Simulation summary

gaseous YCl2(OSiMe3) (name: dichloro(trimethylsiloxo)yttrium) was studied in ωB97M-V//ωB97X-D3(BJ), where its Y 5s share of the extra electron's orbital in the relaxed anion equals 47 %, its Y 4d share of the extra electron's orbital in the relaxed anion equals 28 %, its share of the extra electron's orbital in the relaxed anion that lies outside the free atoms' occupied shells equals 22 % and its root-mean-square radius of the extra electron's orbital in the relaxed anion equals 2.2 Å.